Within rev-vdW-DF2, the band of the antisymmetric Hf-N stretch of N bonded to two C and Hf (mixed with the rock of CH3 bonded to C; skeletal bend at N bonded to two C and Hf; one mode per cell) at the reacting site after the step Si-H* + Hf(NEtMe)4 → Si-Hf(NEtMe)3* + HNEtMe on Si(111), with one H on each top Si atom (1.2 nm² cell) (remark: not checked against measurements; the product may have lower forms) is found to have an I$_{IR}$ per cell (E ⊥ surface) of 0.0 km/mol.

Within r2SCAN+rVV10, the band of the torsion of OH bonded to Si (one mode per cell) at the reacting site after the step O-HfCl3* + NH3 → O-HfCl2(NH2)* + HCl (earlier: HfCl4 binds at O-H and loses Cl as HCl) on α-cristobalite SiO2(101) with 4.9 single silanols per nm² (1.6 nm² cell) (remark: not checked against measurements; the product may have lower forms) is found to have an I$_{IR}$ per cell (E ⊥ surface) of 0.3 km/mol.

The band of the symmetric C-H stretch of CH3 bonded to C (one mode per cell) at the reacting site after the step EtSH → SEt* + H* (EtSH dissociates at a bond to H) on bare Mo(110) (1.1 nm² cell) was studied in r2SCAN+rVV10 (remark: not checked against measurements; the product may have lower forms), where its I$_{IR}$ per cell (E ⊥ surface) equals 0.2 km/mol.

Within GGA-PBEsol, the band of the twist of NH2 bonded to two Si (mixed with the Mo-N stretch of N bonded to Mo and Si; one mode per cell) at the reacting site after the step N-H* + MoCl5 → N-MoCl4* + HCl on β-Si$_3$N$_4$(0001) covered with NH$_2$ (6.0 nm⁻²) and NH (6.0 nm⁻²) (1.5 nm² surface cell) (remark: not checked against measurements; the product may have lower forms) is found to have an I$_{IR}$ per cell (E ⊥ surface) of 75 km/mol.

The band of the skeletal bend at Al bonded to six O (mixed with the Hf-O stretch of O bonded to two Al and Hf; Al-O stretch of O bonded to two Al and Hf; one mode per cell) at the reacting site before the step O-H* + O-HfCl3* → (O)2HfCl2* + HCl (earlier: HfCl4 binds at O-H and loses Cl as HCl) on hydroxyl-terminated α-Al$_2$O$_3$(0001) (15.3 μ-OH/nm²) (1.4 nm² surface cell) was studied in GGA-PBEsol (remark: not checked against measurements; rough, from few k-points), where its in-plane IR intensity per cell (x + y) equals 350 km/mol.

The band of the Si-H stretch of SiH3 bonded to C (mixed with the Si-H stretch of SiH bonded to three C; the lower in wavenumber of 2 such; 2 modes per cell) at the reacting site after the step SiH4(g) → SiH3* + H* (at two bonded surface atoms (bare Si and bare C)) on otherwise H-covered 4H-SiC(11-20) (1.1 nm² cell) was studied in GGA-PBEsol (remark: not checked against measurements; the product may have lower forms; rough, from few k-points), where its in-plane IR intensity per cell (x + y) equals 540 km/mol.

Within rev-vdW-DF2, the band of the bend of NH bonded to Al and Hf (mixed with the rock of NH2 bonded to Al; the lower in wavenumber of 2 such; one mode per cell) at the reacting site after the step N-H* + Hf(NMe2)4 → N-Hf(NMe2)3* + HNMe2 on AlN(10-10), with one NH2 on each top Al and one H on each top N (0.9 nm² cell) (remark: not checked against measurements; the product may have lower forms) is found to have an I$_{IR}$ per cell (E ⊥ surface) of 1.4 km/mol.

Within GGA-PBEsol, the band of the antisymmetric deformation of CH3 bonded to C (2 modes per cell) at the reacting site after the step EtSH → SEt* + H* (EtSH dissociates at a bond to H) on bare Co(0001) (0.8 nm² cell) (remark: not checked against measurements; the product may have lower forms) is found to have an I$_{IR}$ per cell (E ⊥ surface) of 2.8 km/mol.

The band of the antisymmetric Hf-Cl stretch of Cl bonded to Hf (2 modes per cell) at the reacting site after the step Ge-H* + HfCl4 → Ge-HfCl3* + HCl on hydrogen-terminated germanium (111) with one hydrogen atom on every surface atom (1.2 nm² surface cell) was studied in GGA-PBEsol (remark: not checked against measurements; the product may have lower forms), where its I$_{IR}$ per cell (E ⊥ surface) equals 0.0 km/mol.

The band of the bend of OH bonded to three Mg (the lower in wavenumber of 2 such; 2 modes per cell) at the reacting site after the step O-H* + HfCl4 → O-HfCl3* + HCl on hydroxylated MgO(111), with 13.1 bridging OH per nm² (0.9 nm² cell) was studied in rev-vdW-DF2 (remark: not checked against measurements; the product may have lower forms; less sure, as it couples to atoms that were held), where its I$_{IR}$ per cell (E ⊥ surface) equals 15 km/mol.

The band of the Hf-O stretch of OH bonded to Hf (mixed with the torsion of OH bonded to Hf; one mode per cell) at the reacting site before the step O-H* + SiMe3(NMe2) → O-SiMe3* + HNMe2 on hydroxylated ($\bar{1}$11)-oriented monoclinic HfO$_2$ surface with 2.3 × 10¹⁴ terminal and 2.3 × 10¹⁴ bridging OH per cm² (1.3 nm² surface cell) was studied in GGA-PBEsol (remark: not checked against measurements; rough, from few k-points), where its in-plane IR intensity per cell (x + y) equals 26 km/mol.

The band of the symmetric Si-Cl stretch of Cl bonded to Si (mixed with the Si-Si stretch of SiH bonded to two Cl and Si; one mode per cell) at the reacting site after the step SiH2Cl2(g) → SiHCl2* + H* (at the two atoms of one dimer (bare Si and bare Si)) on clean Si0.75Ge0.25(001)-2×1 (2.4 nm² surface cell) was studied in rev-vdW-DF2 (remark: not checked against measurements; the product may have lower forms), where its I$_{IR}$ per cell (E ⊥ surface) equals 20 km/mol.